Computed values

## decomposition of surface-bound CH2NCHC(CH2)O to surface-bound CH2C(O)CHNCH and hydrogen adatom on Cu(111)
harmonic transition-state theory on RPBE//rev-vdW-DF2 results
log10 of the forward rate constant in s⁻¹ at 200 °C: 0.9
log10 of the forward rate constant in s⁻¹ at 300 °C: 3.1
log10 of the forward rate constant in s⁻¹ at 400 °C: 4.7
log10 of the backward rate constant in site⁻¹ s⁻¹ at 300 °C and unit coverages: 8.1

## decomposition of surface-bound CH2N to HCN* and H* on Ru/Si-terminated CsCl-type RuSi (110)
harmonic transition-state theory on r2SCAN+rVV10//rev-vdW-DF2 results
remark: the same calculation in rev-vdW-DF2 missed its lab check on barriers
log10 of the forward rate constant in s⁻¹ at 200 °C: -1.9
log10 of the forward rate constant in s⁻¹ at 300 °C: 0.7
log10 of the forward rate constant in s⁻¹ at 400 °C: 2.6
log10 of the backward rate constant in site⁻¹ s⁻¹ at 300 °C and unit coverages: 8.1

## the reaction MoOBr3* → MoOBr2* + Br* on Mo/Si-terminated tetragonal MoSi2(110)
harmonic transition-state theory on r2SCAN+rVV10//rev-vdW-DF2 results
remark: the same calculation in rev-vdW-DF2 missed its lab check on barriers
log10 of the forward rate constant in s⁻¹ at 200 °C: 10.9
log10 of the forward rate constant in s⁻¹ at 300 °C: 11.2
log10 of the forward rate constant in s⁻¹ at 400 °C: 11.5
log10 of the backward rate constant in site⁻¹ s⁻¹ at 300 °C and unit coverages: 11.9

## the reaction CoCp(CO)2* + H* → Co(CO)2* + CpH* on Co/Si-terminated CoSi(100)
harmonic transition-state theory on optB88-vdW//rev-vdW-DF2 results
remark: the same calculation in rev-vdW-DF2 missed its lab check on barriers; only an estimate, as no saddle converged
lg(kf/s⁻¹) at 200 °C, site-normalised, unit coverages: 2.2
lg(kf/s⁻¹) at 300 °C, site-normalised, unit coverages: 4.4
lg(kf/s⁻¹) at 400 °C, site-normalised, unit coverages: 6.0
log10 of the backward rate constant in site⁻¹ s⁻¹ at 300 °C and unit coverages: 0.9